| crystal | symmetry | system | functional | result | observed |
|---|---|---|---|---|---|
| MnO(OH)·H2O | P21 | - | r²SCAN+rVV10 | calculated direct gap E$_{g}$^dir 1.77 eV | - |
| ScMoI$_{2}$Br$_{4}$ | Pmma, no. 51 | - | r²SCAN+rVV10 | ρ 4.52 g/cm^3; energy above the lowest-energy combination of other phases 36 meV per atom; E$_{coh}$ 3.57 eV atom⁻¹ | - |
| spinel-type Li$_{2}$MoO$_{4}$ | - | - | r2SCAN | ρ 3.88 g/cm^3; energy above the lowest-energy combination of other phases 15 meV per atom; E$_{coh}$ 5.19 eV atom⁻¹ | Li2MoO4 (R-3): density = 3.03 g/cm³ (single crystal) |
| Ca3MnAsF5 | P4/nmm, #129 | - | r²SCAN+U | ρ 3.77 g/cm^3; energy above the lowest-energy combination of other phases -68 meV per atom | - |
| ZrS$_{4}$ | P4/nbm, no. 125 | - | HSEsol | calculated direct gap E$_{g}$^dir 1.73 eV; ρ 3.60 g/cm^3; energy above the lowest-energy combination of other phases 98 meV per atom | - |
| CoMnS$_{2}$ | P$\bar{3}$m1, no. 164 | - | r2SCAN | E$_{form}$ -0.71 eV atom⁻¹ | - |
| CaCd$_{2}$As$_{2}$ | P$\bar{3}$m1, no. 164 | - | HSE06 | calculated direct gap E$_{g}$^dir 0.95 eV; ρ 5.66 g/cm^3 | density = 5.74 g/cm³ (CaAl2Si2 type, X-ray density, X-ray diffraction) |
| LuRuCdH$_{6}$ | R3m, no. 160 | - | PBEsol | volume 8.8 Å^3/atom | - |
| K3V(O2)4 | I-42m | - | HSE06 | calculated direct gap E$_{g}$^dir 3.24 eV | - |
| double perovskite Ba2YSbO6 | Fm-3m | start: r²SCAN | GW (G0W0 from r²SCAN) | calculated band gap E$_{g}$ 6.33 eV | - |
| K$_{2}$LiBi | P6/mmm, no. 191 | - | r2SCAN | E$_{form}$ -0.46 eV atom⁻¹ | - |
| CoNiP | F$\bar{4}$3m, no. 216 | - | r2SCAN | E$_{form}$ -0.51 eV atom⁻¹ | - |
| Li$_{2}$PtS$_{3}$ | C2/m, no. 12 | - | evGW0 from r²SCAN | lowest direct quasiparticle bandgap at the evGW₀ level 2.60 eV | - |
| Sm$_{5}$CuBi$_{3}$ | P6$_{3}$/mcm, no. 193 | - | PBEsol | E$_{form}$ -0.75 eV atom⁻¹ | - |
| CsFe$_{2}$O$_{3}$Cl | P6$_{3}$22, no. 182 | - | PBE | net spin moment 0.00 μB/atom | - |
| BiAu$_{3}$Br$_{6}$ | R$\bar{3}$, no. 148 | - | r²SCAN+D4 | ρ 7.00 g/cm^3; energy above the lowest-energy combination of other phases 29 meV per atom | - |
| Li$_{3}$Fe$_{5}$O$_{8}$ | P1, no. 1 | - | r²SCAN+U | net spin moment 0.19 μB/atom | - |
| ZrSb | P2$_{1}$3, no. 198 | - | r2SCAN | ρ 7.75 g/cm^3; energy above the lowest-energy combination of other phases 9 meV per atom; E$_{coh}$ 4.92 eV atom⁻¹; total density of states (TDOS) at E$_{F}$ 0.44 per eV per atom | - |
| TlHgOF | P2$_{1}$/m, no. 11 | - | r²SCAN+rVV10 | E$_{form}$ -1.10 eV atom⁻¹ | - |
| perovskite YGaO$_{3}$ | Pnma, no. 62 | - | r2SCAN | ρ 6.25 g/cm^3; energy above the lowest-energy combination of other phases 31 meV per atom; E$_{coh}$ 6.10 eV atom⁻¹ | - |
| K$_{3}$P$_{7}$S$_{19}$ | P1, no. 1 | - | r2SCAN | calculated direct gap E$_{g}$^dir 2.18 eV | - |
| CoFe$_{2}$F$_{6}$ | P4$_{2}$/mnm, no. 136 | - | r²SCAN+U | maximum altermagnetic spin splitting 0.05 eV; mean altermagnetic spin-splitting energy ⟨ΔE⟩ 0.012 eV; altermagnetic (AM) stabilisation energy ΔE = min(E$_{non}$-AM) − min(E$_{AM}$) 5.1 meV per magnetic atom | - |
| NaCu$_{3}$S$_{2}$ | C2/m, no. 12 | - | HSE06 | E$_{form}$ -0.54 eV atom⁻¹ | - |
| MgAsBr2 | P-3m1 | - | HSE06 | calculated direct gap E$_{g}$^dir 1.82 eV | - |
| BaHAt | R$\bar{3}$m, no. 166 | - | r²SCAN+rVV10 | volume 36.6 Å^3/atom | - |
| Ba2LuBeO3(BO3) | R3m | - | r2SCAN | net spin moment 0.00 μB/atom | - |
| BaLu$_{2}$O$_{4}$ | P2$_{1}$/m, no. 11 | - | HSE06 | calculated direct gap E$_{g}$^dir 4.81 eV | - |
| CsRbPaF$_{7}$ | P2/c, no. 13 | - | r²SCAN+rVV10 | E$_{form}$ -3.75 eV atom⁻¹ | - |
| CuPdO$_{2}$ | I4$_{1}$/amd, no. 141 | - | r2SCAN | E$_{form}$ -0.68 eV atom⁻¹ | - |
| RhSeI | P3m1, no. 156 | - | r²SCAN+D4 | E$_{form}$ -0.37 eV atom⁻¹ | - |
| CsZrAsS | R3m, no. 160 | - | HSE06 | net spin moment 0.00 μB/atom | - |
| NaLiMg3Te4 | P-43m | - | HSEsol | calculated band gap E$_{g}$ 3.10 eV | - |